Calculated properties

crystal  symmetry  system  method  remark  result  measured
La6As2SbP3  C2/m  -  MACE-MPA-0 (machine-learned potential)  -  arithmetic mean of the Voigt and Reuss shear moduli 41.53 GPa; aggregate Young's modulus Y (VRH) 102.1 GPa; highest phonon frequency at q = 0 for the cell used in the calculation 228.9 cm⁻¹; ν_VRH 0.229; polycrystalline longitudinal elastic wave velocity vl 4.588 km/s; S-wave velocity of the polycrystalline material 2.721 km/s  -
Hf2Au3(101) slab  P4/nmm  film 10.2 angstroms in thickness  GGA-PBEsol  -  work function 3.99 eV  -
MgCd2S2Te(11-20) slab  P3m1  film 4.2 angstroms in thickness  r²SCAN  -  E_vac − E_CBM 3.31 eV  -
Rh6Zn5B(001) slab  Immm  film 6.1 angstroms in thickness  AM05  doubtful: it includes the strain energy of another functional's geometry  surface energy γ 2.10 J m⁻²  -
VCrIrSi  F-43m  -  r²SCAN  -  unit cell dimension a 5.846 angstrom  -
Fe3Co4Ge2  P-3m1  -  GGA-PBEsol  -  DOS near EF (about ±0.2 eV) 0.619 states/eV per atom; spin polarisation of the electronic states near the Fermi level -33.17 %; arithmetic mean of the Voigt and Reuss shear moduli 86.61 GPa; aggregate Young's modulus Y (VRH) 229.1 GPa; c11 371.9 GPa; c12 157.6 GPa  -
Ru5GeSi4(110) slab  P4/mmm  film 4.1 angstroms in thickness  AM05  doubtful: it includes the strain energy of another functional's geometry  surface energy γ 2.18 J m⁻²  -
TaIr  Pmma  cobalt atom occupying an iridium lattice site (Co_Ir) (site 2 of 2), sublattice concentration 1/12  HSE  -  ΔE_sub 1.96 eV  -
Ti4Ga2AlGe5  C2  -  HSE  -  DOS near EF (about ±0.4 eV) 0.360 states/eV per atom  -
Pd2Cu2InSn(100) slab  I4mm  film 7.5 angstroms in thickness  r²SCAN  -  DOS near EF (about ±0.2 eV) 0.405 states/eV per atom  -
HfSnTaSe6  R3  -  r²SCAN+D3(BJ)  -  DOS near EF (about ±0.4 eV) 0.230 states/eV per atom; formation energy referenced to the R-3 phases of Hf2TaSe6 and Sn2TaSe6 6.193 meV per atom  -
ZrTiSn2S8  P2/m  -  r²SCAN  doubtful: the average over energy may be far from the value at the Fermi level itself, and can even change the other way  DOS near EF (about ±0.4 eV) 0.119 states/eV per atom  -
chalcopyrite copper gallium diselenide  -  -  r²SCAN  -  unit cell dimension a 5.611 angstrom; unit-cell edge length c 11.09 angstrom  a = 5.61 Å (chalcopyrite, 300 K)
Ti2TaAl3(010) slab  Cmmm  film 17.8 angstroms in thickness  HISS  -  computed electronic band gap 0.00 eV  -
MgZn3S2Se2  Pm  -  HSE  -  computed electronic band gap 2.83 eV  -
RuCo2Al3  P4/mmm  platinum atom occupying a ruthenium lattice site (Pt_Ru), sublattice concentration 1/4  GGA-PBEsol  -  DOS near EF (about ±0.4 eV) 0.448 states/eV per atom  -
Ca3Mg4Ge4  C2/m  aluminum atom occupying a germanium lattice site (Al_Ge) (6-fold site), sublattice concentration 1/12  HSE  -  ΔE_sub 1.25 eV  -
LaRhGeO(100) slab  P4/nmm  film 8.2 angstroms in thickness  WC  -  computed electronic band gap 0.00 eV  -
rock salt magnesium selenide  Fm-3m  hafnium atom occupying a magnesium lattice site (Hf_Mg), sublattice concentration 1/16  r²SCAN  -  unit cell dimension a 5.475 angstrom; mean dopant–neighbour distance over the 6 closest atoms 2.736 angstrom; ΔV_atom/V_atom 0.621 %  -
PdAuAg4  C2/m  neutral gold-on-palladium antisite (Au_Pd), supercell size: 36 atoms  DFT-LDA  -  DOS near EF (about ±0.4 eV) 0.292 states/eV per atom  -
Hf2Fe2Cu  C2/c  -  r²SCAN  -  formation energy per atom 0.11 eV atom⁻¹  -
CaLa2Te3  -  (10-10)-oriented film, ≈12-Å-thick layer, film plane {211} in the underlying cubic frame, outermost La exchanged for Ce  GGA-PBEsol  -  work function 3.34 eV  -
tantalum diboride  P-3m1  yttrium atom occupying a tantalum lattice site (Y_Ta), sublattice concentration 1/18  HSE  doubtful: it includes the strain energy of another functional's geometry  ΔE_sub -0.23 eV  -
alpha-tungsten diphosphide(010) slab  -  film 9.4 angstroms in thickness  SOGGA  -  work function 4.83 eV  -
Sn3Si5C6Ge2  P1  nitrogen atom occupying a carbon lattice site (N_C) (site 4 of 6), sublattice concentration 1/12  GGA-PBEsol  -  ΔE_sub -0.84 eV  -
Y2MnAsO8  I-4m2  (100) surface, 10.6 Å film  HISS  -  highest spin moment of any atom 1.663 μ_B  -
InAl2N2As  Cm  sulfur atom occupying a nitrogen lattice site (S_N) (site 1 of 4), sublattice concentration 1/12  r²SCAN  -  DOS near EF (about ±0.4 eV) 0.077 states/eV per atom  -
Ti3Ir2Ge3  P-62m  -  GGA-PBEsol  -  atomic volume 15.5 Å³/atom  -
VSn2TaSe8  P2/m  antimony atom occupying a selenium lattice site (Sb_Se) (next to 1 Sn and 2 Ta), sublattice concentration 1/16  rVV10  -  ΔE_sub 0.87 eV  -
Ag3Cu2(110) slab  I4/mmm  film 4.0 angstroms in thickness  GGA-PBEsol  -  surface energy γ 1.31 J m⁻²  -
MgIr2Sn2  Pmmn  neutral iridium vacancy (V_Ir) (8-fold site), supercell size: 30 atoms  HSE  -  DOS near EF (about ±0.4 eV) 0.291 states/eV per atom  -
Ga2Ge2O7  C2/c  -  GGA-PBEsol  -  average electron effective mass 0.29 m₀  -